Computed values

We ran r2SCAN on Pd4Si (P4/nbm) and found that its hyperbolic bandwidth is 0.00 eV.
We ran r2SCAN on La2P4O13 (C2/c) (for T = 300 K) and found that its lattice thermal conductivity is 2.3 W/(m·K), its phonon thermal conductivity of the isotopically pure crystal is 2.3 W/(m·K), its lattice contribution to the thermal conductivity with 100 nm grains is 1.7 W/(m·K), its lattice heat diffusivity is 1.2 mm²/s and its anharmonic linewidth/frequency (heat-capacity-weighted, %) is 2.0.
When oxygen-site fluorine in La3BO3N2 (Pnma) (4c site (0.47, 0.25, 0.11), most favorable growth conditions for this defect) is calculated with r²SCAN with HSE06 band edges (remark: further charges may be stable), the energy of formation for net charge 0 with the electron chemical potential at the VBM is 0.16 eV.
When La4Al13 (C2/m) is calculated with r2SCAN, the number of electrons outside the atoms per formula unit is 0.59.
We ran r2SCAN on recoil-free γ-ray resonance absorption by iridium-193 in Sc3Ir (Immm) and found that its quadrupole splitting ΔE_Q of Ir is -4.43 mm/s, its V_zz at the Ir nucleus is -28.7 ×10²¹ V/m² and its electric field gradient asymmetry η at the iridium nucleus is 0.02.
We ran r2SCAN on Zr(PO4)F (C2/c) and found that its rms displacement of Zr along the a axis at 298 K is 0.069 Å, its rms displacement of Zr along the b axis at 298 K is 0.091 Å, its u_rms of Zr along c at 298 K is 0.069 Å, its rms displacement of P along the a axis at 298 K is 0.073 Å, its rms displacement of P along the b axis at 298 K is 0.077 Å and its u_rms of P along c at 298 K is 0.075 Å.
We ran r²SCAN+rVV10 on cubic LaP (100) on orthorhombic Zn2SnO4 (001) [spinel (100)] and found that its potential step due to the interface dipole is 0.27 eV.
We ran r²SCAN+SOC on LaFe2In (Pmma) and found that its orbital moment of La for c-axis magnetisation is -0.023 μ_B, its orbital moment of In for c-axis magnetisation is 0.002 μ_B, its La orbital moment for magnetization along the a axis is -0.015 μ_B and its In orbital moment for magnetization along the a axis is -0.004 μ_B.